First-principles data

compound	space group	system	method	remark	result
In-Ga-Zn oxide (amorphous, 1:2:1 metal atomic ratio)	-	H atom (neighbours Zn at 1.86 Å (which has 3 O), In at 2.09 Å (5 O); nearest O at 2.67 and 2.71 Å; H at 0.930 Å) at an O vacancy holding two H (charge +1; as H2; the missing O was bonded to 2 In, 1 Ga and 1 Zn; nearest metals Zn at 2.3 Å, In at 2.3 Å, In at 2.5 Å, Ga at 2.5 Å and In at 3.3 Å)	HSE06 on r2SCAN geometries	a learned potential made the glass; this form is never the stable one in HSE06	Ns↑ − Ns↓ in the atom's PAW sphere 0.056 electrons
In-Ga-Zn oxide (amorphous, 3:2:1 metal atomic ratio)	-	O atom (bonded to 1 In, 1 Ga and 1 Zn; 3.90 Å from the defect) at interstitial H (charge -1; as H on metal; nearest metals In at 1.9 Å, In at 1.9 Å, Zn at 2.7 Å, In at 3.2 Å and In at 3.3 Å)	HSE06 on r2SCAN geometries	such values missed their lab check; a learned potential made the glass; usually not the lowest form at this charge	oxygen-17 quadrupolar coupling C_Q 5.20 MHz
the Σ9 (114)[1-10] symmetric tilt grain boundary in CsCl-type IrAl	-	-	r2SCAN + Landauer transport	this method missed its lab check on pure metals' clean boundaries; may not be converged	ASR (area-specific resistance) 7.87 fΩ m²; mean electron reflection probability 71.3 %; specific Landauer conductance (per unit area) 0.09051 ×10¹⁵ S/m²
RuOF(a) → RuO(a) + F(a) on the Ru(0001) surface with a preadsorbed iodine density of 5.9 atoms/nm²	-	supercell area of 1.02 nm²	harmonic transition-state theory on RPBE//rev-vdW-DF2	the barrier may be too low, as DFT didn't follow the whole path	log10 of the forward rate coefficient in s⁻¹ at 200 °C 1.9; log10 of the forward rate coefficient in s⁻¹ at 300 °C 3.7; log10 of the forward rate coefficient in s⁻¹ at 400 °C 4.9; log10 kb (s⁻¹ per site, unit coverages) at 300 °C 1.6
reaction [Zn(H2O)6]²⁺ + C5H8NO2⁻ ⇌ [Zn(C5H8NO2)(H2O)4]⁺ + 2 H2O in aqueous solution	-	ligand, in any protonation state: L-prolinate	LC-ωPBE-D3(BJ)/SMD//B3LYP-D4 with no outer waters	the same calculation in ωB97M-V/SMD missed its lab check; the method's mean absolute error on like measurements is 8.8 log units	log stability constant (log₁₀ K) at 25 °C 14.1
3C-SiC:In (F-43m, [In] = 1.5×10²¹ cm⁻³, 3.12% of C sites)	-	periodically repeated neutral dopants, lattice constants fixed at the undoped r2SCAN values, no SOC	LAK on r2SCAN geometries	not checked against measurements	band velocity relative to the undoped band's (corrected for the array's band folding, valence band, at the level that one hole per dopant would reach) 0.92; Bloch character retained by the unfolded valence band at the energy to which one hole per dopant would empty it 68 %; share of the band on In (valence band, at the level that one hole per dopant would reach) 0.9 %; share of the band on the replaced atom before doping (valence band, at the level that one hole per dopant would reach) 2.3 %
In-Ga-Zn oxide (amorphous, 4:2:3 metal atomic ratio)	-	H atom (of a hydroxyl; nearest O at 1.017 and 1.51 Å; its O has Zn at 1.94 Å (which has 5 O), In at 2.11 Å (5 O)) at interstitial H (charge +1; as a hydroxyl; nearest metals Zn at 2.3 Å, In at 2.4 Å, Ga at 2.5 Å, Zn at 2.7 Å and In at 3.0 Å)	LAK on r2SCAN geometries	such values missed their lab check, which had only other elements; a learned potential made the glass; includes a lasting rearrangement of the glass	²H quadrupole coupling constant C_Q 0.147 MHz; electric-field-gradient (EFG) asymmetry η 0.16
tetragonal (P42/nmc) Hf0.5Zr0.5O2	-	clamped to the polar phase's (001) plane at -2% biaxial strain, in its own lowest orientation, one quasi-random Hf16Zr16O64 cell	HSE06 on r2SCAN+rVV10 geometries	not checked against measurements	computed energy band gap 5.84 eV
gaseous Ti(C11H19O4)2(NMe2)2 (C11H19O4 has SMILES CC(C)(C)OC(=O)C=C([O-])OC(C)(C)C)	-	from the crystal with space group P-1, 4 formula units per primitive cell	rev-vdW-DF2	-	μ 0.58 D; mean Ti-O bond length 2.056 Å; mean Ti-N bond length 1.937 Å
[Ru(OH)4(H2O)2]⁻ anion in water	-	octahedrally coordinated, doublet spin state	ωB97M-V/SMD//B3LYP-D4 with no outer waters	-	orbital energy of the HOMO -7.730 eV; E(LUMO) (may correspond to a diffuse state) 0.732 eV; ΔG_solv (implicit solvent) -405.8 kJ/mol; dipole moment μ about the centre of mass 8.54 D
monoclinic HfO2	P21/c	Cu on Hf's site, charge -1, spin 1, about C1 symmetry, nucleus: O with 1 Cu at 1.92 Å and 2 Hf at 2.03 to 2.10 Å, 1.92 Å from the atom with the most spin, mean of 2 alike	HSE06 hybrid DFT	the ground state is unsure	site-projected net spin of p character (PAW sphere) 0.150 electrons
amorphous Ga2O3	-	Ga atom (neighbours O at 1.76, 1.85 and 1.90 Å; H at 1.56 Å; nearest metal Ga at 3.09 Å; 1.56 Å from the defect) at an O vacancy holding one H (charge +1; as H on metal; the missing O was bonded to 4 Ga; nearest metals Ga at 1.8 Å, Ga at 2.1 Å, Ga at 2.2 Å, Ga at 2.3 Å and Ga at 3.4 Å)	r2SCAN meta-GGA	not checked against measurements; a learned potential made the glass; without the cell's charged background, about 0.2 eV higher per unit of positive charge; with the core hole its sign may differ	initial-state Ga 1s core-level binding energy shift relative to the Ga average in the defect-free film 0.14 eV; Ga 1s binding energy shift without final-state effects, relative to the same atom in the absence of the defect 0.22 eV
OSG (SiCOH) with one methyl group per three Si atoms (modeled as Si30C10O55H30)	-	reaction Si-CH3 + H2O → Si-OH + CH4 of one molecule with one Si-CH3 bond, TS geometry, one site chosen for a low TS energy (before reaction: bond length 1.83 Å, Si under attack bound to 3 O and 1 C, departing C bound to 3 H and 1 Si at 110°, 111° and 112° from the bond)	r2SCAN+rVV10	the glass is a bond-switching model	net atomic charge on the attacked Si (Bader) 3.20 e; atoms-in-molecules (AIM) net charge of the leaving carbon -0.68 e; Bader charge of the molecule-derived O -1.38 e; partial charge (Bader) on the transferred H 0.51 e
amorphous InGaZnO4	-	In atom (bonded to 5 O; to 6 O without the defect; 3.43 Å from the defect) at interstitial H (charge -1; as H on metal; nearest metals In at 1.7 Å, Ga at 1.9 Å, Ga at 2.9 Å, In at 3.4 Å and In at 3.5 Å)	r2SCAN meta-GGA	not checked against measurements; a learned potential made the glass; usually not the lowest form at this charge; without the cell's charged background, about 0.2 eV higher per unit of positive charge; with the core hole its sign may differ	initial-state In 1s core-level binding energy shift relative to the In average in the defect-free film 0.12 eV; In 1s binding energy shift without final-state effects, relative to the same atom in the absence of the defect -0.17 eV
gaseous IrCl3Br⁻	-	triplet, anion of: bromotrichloroiridium	r2SCAN-D4//ωB97X-D3(BJ)	the singlet is spin-contaminated, so the true gap is probably about twice this	Eel(S = 0) − Eel(S = 1) 0.22 eV
MgCu2-type Al2Ca	-	cell and coordinates from the r²SCAN meta-GGA	r2SCAN + Boltzmann transport with a constant mean free path	this method missed its lab check	apparent carrier concentration from the magnitude of the mean Hall coefficient at 295 K 1.96 ×10²² cm⁻³; Hall mobility per nm of mean free path at 295 K 2.72 cm²/Vs